DFT results

Calculations on La2Ni4ZnSb3 [P-4m2] with r²SCAN yield a number of 3d electrons per zinc atom in filled states of 10, a centre of gravity of the occupied Zn 3d states with respect to the Fermi energy of -7.35 eV, a number of 5s electrons per antimony atom in filled states of 1.5, a centre of gravity of the occupied Sb 5s states with respect to the Fermi energy of -10.18 eV, a number of 5p electrons per antimony atom in filled states of 3.7 and a centre of gravity of the occupied Sb 5p states with respect to the Fermi energy of -3.65 eV.

Calculations on BaSeCl [Immm] with r2SCAN+rVV10 yield a number of 5p electrons per barium atom in filled states of 6.0, a mean energy of the filled barium 5p states measured from the valence band edge of -12.44 eV, a number of 4p electrons per selenium atom in filled states of 4.8, a mean energy of the filled selenium 4p states measured from the valence band edge of -1.88 eV, a number of 3p electrons per chlorine atom in filled states of 5.8 and a mean energy of the filled chlorine 3p states measured from the valence band edge of -3.42 eV.

Calculations on C17H9F4N [P-1] with r2SCAN+rVV10 yield a number of 2p electrons per fluorine atom in filled states of 5.2 and a mean energy of the filled fluorine 2p states measured from the valence band edge of -6.42 eV.

With r2SCAN+rVV10, we obtain for KZr2Te6 [Amm2] a number of 5p electrons per tellurium atom in filled states of 4.4 and a centre of gravity of the occupied Te 5p states with respect to the Fermi energy of -3.03 eV.

With r²SCAN, we obtain for Zr2PdSi2 [C2/m] a number of 4d electrons per zirconium atom in filled states of 3.1, a centre of gravity of the occupied Zr 4d states with respect to the Fermi energy of -2.24 eV, a number of 4d electrons per palladium atom in filled states of 9.2, a centre of gravity of the occupied Pd 4d states with respect to the Fermi energy of -4.33 eV, a number of 3p electrons per silicon atom in filled states of 3.0 and a centre of gravity of the occupied Si 3p states with respect to the Fermi energy of -3.60 eV.

With r²SCAN, we obtain for Cs2Zn3O4 [Ibam] a number of 5p electrons per cesium atom in filled states of 5.9, a mean energy of the filled cesium 5p states measured from the valence band edge of -7.91 eV, a number of 3d electrons per zinc atom in filled states of 9.9, a mean energy of the filled zinc 3d states measured from the valence band edge of -4.73 eV, a number of 2p electrons per oxygen atom in filled states of 5.4 and a mean energy of the filled oxygen 2p states measured from the valence band edge of -1.96 eV.

Calculations on K3InBi2 [Ibam] with r2SCAN+rVV10 yield a number of 3p electrons per potassium atom in filled states of 6.0, a mean energy of the filled potassium 3p states measured from the valence band edge of -14.79 eV, a number of 5s electrons per indium atom in filled states of 1.2, a mean energy of the filled indium 5s states measured from the valence band edge of -4.91 eV, a number of 5p electrons per indium atom in filled states of 1.9 and a number of 6s electrons per bismuth atom in filled states of 1.7.

Calculations on CeEu2TaO6 [P21/c] with r2SCAN+U yield a number of 5d electrons per cerium atom in filled states of 1.2, a mean energy of the filled cerium 5d states measured from the valence band edge of -5.90 eV, a number of 4f electrons per cerium atom in filled states of 1.2, a mean energy of the filled cerium 4f states measured from the valence band edge of -1.11 eV, a number of 5d electrons per europium atom in filled states of 0.8 and a mean energy of the filled europium 5d states measured from the valence band edge of -5.64 eV.

With r²SCAN, we obtain for Rb3NaCa2F9 [P-3m1] a number of 4p electrons per rubidium atom in filled states of 6.0, a centre of gravity of the occupied Rb 4p states with respect to the Fermi energy of -7.02 eV, a number of 2p electrons per fluorine atom in filled states of 5.7 and a centre of gravity of the occupied F 2p states with respect to the Fermi energy of -0.76 eV.

With r²SCAN, we obtain for Nd3Cu4Sn4 [Immm] a number of 5p electrons per tin atom in filled states of 3.1 and a centre of gravity of the occupied Sn 5p states with respect to the Fermi energy of -2.42 eV.

Calculations on Cu2HfSn [P63/mmc] with r²SCAN yield a number of 3d electrons per copper atom in filled states of 9.7, a centre of gravity of the occupied Cu 3d states with respect to the Fermi energy of -4.29 eV, a number of 5d electrons per hafnium atom in filled states of 3.2, a centre of gravity of the occupied Hf 5d states with respect to the Fermi energy of -3.12 eV, a number of 5s electrons per tin atom in filled states of 1.3 and a centre of gravity of the occupied Sn 5s states with respect to the Fermi energy of -8.96 eV.

Calculations on Ba2CuScO4 [P4/mmm] with r²SCAN yield a number of 5p electrons per barium atom in filled states of 5.9, a mean energy of the filled barium 5p states measured from the valence band edge of -11.60 eV, a number of 3d electrons per copper atom in filled states of 9.5, a mean energy of the filled copper 3d states measured from the valence band edge of -1.70 eV, a number of 3d electrons per scandium atom in filled states of 1.3 and a mean energy of the filled scandium 3d states measured from the valence band edge of -2.82 eV.

Calculations on Cs2CuPdO4 [Amm2] with r2SCAN+U yield a number of 5p electrons per cesium atom in filled states of 5.9, a centre of gravity of the occupied Cs 5p states with respect to the Fermi energy of -7.88 eV, a number of 3d electrons per copper atom in filled states of 9.0, a centre of gravity of the occupied Cu 3d states with respect to the Fermi energy of -4.93 eV, a number of 4d electrons per palladium atom in filled states of 8.3 and a centre of gravity of the occupied Pd 4d states with respect to the Fermi energy of -2.72 eV.

With r2SCAN+rVV10, we obtain for Y7IrBr12 [R-3] a number of 4d electrons per yttrium atom in filled states of 1.8, a mean energy of the filled yttrium 4d states measured from the valence band edge of -3.27 eV, a number of 5d electrons per iridium atom in filled states of 7.7, a mean energy of the filled iridium 5d states measured from the valence band edge of -3.02 eV, a number of 4p electrons per bromine atom in filled states of 5.4 and a mean energy of the filled bromine 4p states measured from the valence band edge of -5.40 eV.

Calculations on C3H10Mn2N2Se2 [Cmc21] with r2SCAN+rVV10 yield a number of 2p electrons per nitrogen atom in filled states of 4.0, a mean energy of the filled nitrogen 2p states measured from the valence band edge of -6.19 eV, a number of 1s electrons per hydrogen atom in filled states of 0.6, a mean energy of the filled hydrogen 1s states measured from the valence band edge of -6.36 eV, a number of 3d electrons per manganese atom in filled states of 5.3 and a mean energy of the filled manganese 3d states measured from the valence band edge of -2.15 eV.

Calculations on CrFe14Ir [Cmmm] with r²SCAN yield a number of 3d electrons per chromium atom in filled states of 5.0, a centre of gravity of the occupied Cr 3d states with respect to the Fermi energy of -3.24 eV, a number of 3d electrons per iron atom in filled states of 6.7, a centre of gravity of the occupied Fe 3d states with respect to the Fermi energy of -2.54 eV, a number of 5d electrons per iridium atom in filled states of 8.1 and a centre of gravity of the occupied Ir 5d states with respect to the Fermi energy of -3.67 eV.

With r2SCAN+U, we obtain for Ba2CoSi2O7 [C2/c] a number of 5p electrons per barium atom in filled states of 5.9, a mean energy of the filled barium 5p states measured from the valence band edge of -11.24 eV, a number of 3d electrons per cobalt atom in filled states of 7.2, a mean energy of the filled cobalt 3d states measured from the valence band edge of -2.49 eV, a number of 3p electrons per silicon atom in filled states of 0.9 and a mean energy of the filled silicon 3p states measured from the valence band edge of -4.79 eV.

With r²SCAN, we obtain for Sc6Co2Ni [Immm] a number of 3d electrons per scandium atom in filled states of 1.9, a centre of gravity of the occupied Sc 3d states with respect to the Fermi energy of -1.46 eV, a number of 3d electrons per cobalt atom in filled states of 8.0, a centre of gravity of the occupied Co 3d states with respect to the Fermi energy of -1.81 eV, a number of 3d electrons per nickel atom in filled states of 8.8 and a centre of gravity of the occupied Ni 3d states with respect to the Fermi energy of -1.97 eV.

With r²SCAN, we obtain for Ca2AsH [P4/nmm] a number of 4s electrons per arsenic atom in filled states of 1.8, a mean energy of the filled arsenic 4s states measured from the valence band edge of -9.59 eV, a number of 4p electrons per arsenic atom in filled states of 5.0, a mean energy of the filled arsenic 4p states measured from the valence band edge of -1.42 eV, a number of 1s electrons per hydrogen atom in filled states of 1.6 and a mean energy of the filled hydrogen 1s states measured from the valence band edge of -4.40 eV.

With r²SCAN, we obtain for CaNi4Ga6 [P-6m2] a number of 3d electrons per nickel atom in filled states of 8.9, a centre of gravity of the occupied Ni 3d states with respect to the Fermi energy of -2.03 eV, a number of 4s electrons per gallium atom in filled states of 1.2, a centre of gravity of the occupied Ga 4s states with respect to the Fermi energy of -6.59 eV, a number of 4p electrons per gallium atom in filled states of 2.3 and a centre of gravity of the occupied Ga 4p states with respect to the Fermi energy of -3.90 eV.

Calculations on C7H11N3O [P21/m] with r2SCAN+rVV10 yield a number of 2p electrons per nitrogen atom in filled states of 3.3 and a mean energy of the filled nitrogen 2p states measured from the valence band edge of -4.19 eV.

Calculations on La2Au3Ge [Pmm2] with r²SCAN yield a number of 4s electrons per germanium atom in filled states of 1.5, a centre of gravity of the occupied Ge 4s states with respect to the Fermi energy of -8.65 eV, a number of 4p electrons per germanium atom in filled states of 3.0 and a centre of gravity of the occupied Ge 4p states with respect to the Fermi energy of -2.62 eV.

Calculations on Rb2InHCl6 [Cm] with r2SCAN+rVV10 yield a number of 4p electrons per rubidium atom in filled states of 6.0, a mean energy of the filled rubidium 4p states measured from the valence band edge of -8.44 eV, a number of 5s electrons per indium atom in filled states of 0.8, a mean energy of the filled indium 5s states measured from the valence band edge of -5.77 eV, a number of 5p electrons per indium atom in filled states of 1.4 and a number of 1s electrons per hydrogen atom in filled states of 0.4.

With r²SCAN, we obtain for ThPaN3 [Pnma] a number of 5f electrons per protactinium atom in filled states of 1.6, a mean energy of the filled protactinium 5f states measured from the valence band edge of -1.57 eV, a number of 2p electrons per nitrogen atom in filled states of 3.8 and a mean energy of the filled nitrogen 2p states measured from the valence band edge of -2.04 eV.